Formula & Symmetry & Case & Functional & Ga-O bond length (most elongated bond of this type) under a shear strain of 17.5% [angstrom] & Ga-O bond length (most elongated bond of this type) under a shear strain of 21% [angstrom] & Ga-O bond length (most elongated bond of this type) under a shear strain of 21.9% [angstrom] & Ga-O bond length (most elongated bond of this type) under a shear strain of 22.3% [angstrom] \\
\hline
Ga$_{2}$O$_{3}$ & C2/m & β-Ga2O3 structure, b < c < a, β = 104°, (100)[011] shear, other stress components relaxed & DFT-r2SCAN & 2.094 & 2.142 & 2.192 & 2.223 \\